Q: What does r2SCAN give for a (101)-oriented surface of IrPdB (Fdd2)?
A: The surface energy γ is 1.92 J/m².

Task: estimate the PBEsol result for HfSi2O6 (C2/c).
Answer: atomic volume 12.7 A^3/atom